Mo(110)-(2×1) with 0.5 ML of O in threefold hollow sites, surface Mo atom (bonded to H, O and 10 Mo; 1.2 Å below the adsorbate-free surface's top heavy atom) beside reacted CF3COOH (split into C2F3O2 (on Mo) and H (on Mo)), coverage 0.89 per nm² / PBEsol ΔSCF on r2SCAN+rVV10 geometries (remark: its lab check passed, but had no case like this; other products may be lower) / Mo 3d5/2 core-level binding energy relative to EF (calibrated against one experimental peak) 228.05 eV / ΔBE(Mo 3d5/2) vs. the substrate peak 0.15 eV